First-principles data

1. AsC$_{2}$SiTi$_{4}$ [P-6m2]: SevenNet-l3i5 (machine-learned potential) lowest q = 0 optical phonon frequency ν$_{opt}$ (minus sign if imaginary) 86.66 cm^-1
2. CoCr$_{2}$Ge [F-43m]: MACE-MPA-0 (machine-learned potential) lowest q = 0 optical phonon frequency ν$_{opt}$ (minus sign if imaginary) 172.0 cm^-1
3. CoCu5Al4 [C2/m]: PET-OMat-S (machine-learned potential) lowest q = 0 optical phonon frequency ν$_{opt}$ (minus sign if imaginary) 82.96 cm^-1
4. OScTi [P4/nmm]: GGA-PBEsol lowest q = 0 optical phonon frequency ν$_{opt}$ (minus sign if imaginary) 175.4 cm^-1